We ran r2SCAN+rVV10 shifted to the HSE06 gap on ordered Cs0.75Rb0.25Br (Cmmm) and found that its threshold energy for direct absorption of 1 per micrometer is 5.54 eV, its calculated absorption onset energy minus bandgap is 0.02 eV, its threshold energy for direct absorption of 10 per micrometer is 6.18 eV, its α_dir(589 nm) is 0.00 per μm and its photovoltaic efficiency limit of a 0.5 μm film from direct optical transitions is 0.0 %.

When ThTlLiS3 (Cmcm) is calculated with r2SCAN+rVV10 shifted to the HSE06 gap, the threshold energy for direct absorption of 1 per micrometer is 3.58 eV, the calculated absorption onset energy minus bandgap is 0.50 eV, the threshold energy for direct absorption of 10 per micrometer is 3.86 eV, the α_dir(589 nm) is 0.00 per μm and the photovoltaic efficiency limit of a 0.5 μm film from direct optical transitions is 1.0 %.

We ran r2SCAN+rVV10 shifted to the HSE06 gap on C6H2N10O10 (P2_1/c) and found that its threshold energy for direct absorption of 1 per micrometer is 4.29 eV, its calculated absorption onset energy minus bandgap is 0.49 eV, its threshold energy for direct absorption of 10 per micrometer is 4.33 eV, its α_dir(589 nm) is 0.00 per μm and its photovoltaic efficiency limit of a 0.5 μm film from direct optical transitions is 0.0 %.

When C12H10Cl2N2O6 (P-1) is calculated with r2SCAN+rVV10 shifted to the HSE06 gap, the threshold energy for direct absorption of 1 per micrometer is 3.91 eV, the calculated absorption onset energy minus bandgap is 0.01 eV, the threshold energy for direct absorption of 10 per micrometer is 4.03 eV, the α_dir(589 nm) is 0.00 per μm and the photovoltaic efficiency limit of a 0.5 μm film from direct optical transitions is 0.1 %.

We ran r2SCAN+rVV10 shifted to the HSE06 gap on ZnC4N4H2S6 (Pbcn) and found that its threshold energy for direct absorption of 1 per micrometer is 3.52 eV, its calculated absorption onset energy minus bandgap is 0.23 eV, its threshold energy for direct absorption of 10 per micrometer is 3.62 eV, its α_dir(589 nm) is 0.00 per μm and its photovoltaic efficiency limit of a 0.5 μm film from direct optical transitions is 1.4 %.

We ran r2SCAN shifted to the HSE06 gap on Ca2Al(SO4)2ClF2·4H2O (I4/m) and found that its threshold energy for direct absorption of 1 per micrometer is 7.42 eV, its calculated absorption onset energy minus bandgap is 0.15 eV, its threshold energy for direct absorption of 10 per micrometer is 8.59 eV, its α_dir(589 nm) is 0.00 per μm and its photovoltaic efficiency limit of a 0.5 μm film from direct optical transitions is 0.0 %.

When CaAl2O4 (P21/c) is calculated with r2SCAN shifted to the HSE06 gap, the threshold energy for direct absorption of 1 per micrometer is 6.64 eV, the calculated absorption onset energy minus bandgap is 0.38 eV, the threshold energy for direct absorption of 10 per micrometer is 7.35 eV, the α_dir(589 nm) is 0.00 per μm and the photovoltaic efficiency limit of a 0.5 μm film from direct optical transitions is 0.0 %.

We ran r2SCAN+rVV10 shifted to the HSE06 gap on C6H18N4O7S2 (P-1) and found that its threshold energy for direct absorption of 1 per micrometer is 5.63 eV, its calculated absorption onset energy minus bandgap is 0.19 eV, its threshold energy for direct absorption of 10 per micrometer is 6.99 eV, its α_dir(589 nm) is 0.00 per μm and its photovoltaic efficiency limit of a 0.5 μm film from direct optical transitions is 0.0 %.